Computed values

wurtzite GaN (space group P63mc), Ru on Ga's site, charge -1, spin 2, about Cs symmetry, nucleus: Ga with 4 N at 1.90 to 1.96 Å, 3.24 Å from the atom with the most spin, mean of 2 alike
functional: HSE06
remark: the ground state is unsure
e²qQ/h for ⁶⁹Ga: -11.0 MHz
EFG asymmetry parameter η: 0.20
Voronoi spin population of the atom: 0.008 electrons
spin-up minus spin-down s occupation in the atom's PAW sphere: 0.001 electrons
PAW-sphere p spin population of the atom: 0.002 electrons
d contribution to the site's PAW-sphere spin magnetisation: 0.004 electrons

β-gallia (space group C2/m), Li replacing Ga, charge -1, spin 1/2, on the Ga site with 4 O at a mean 1.84 Å, about Cs symmetry, nucleus: Ga with 6 O at 1.93 to 2.10 Å, 2.01 Å from the atom with the most spin, mean of 2 alike
functional: PBEsol on HSE06 geometries
e²qQ/h for ⁶⁹Ga: 10.9 MHz
Voronoi spin population of the atom: -0.005 electrons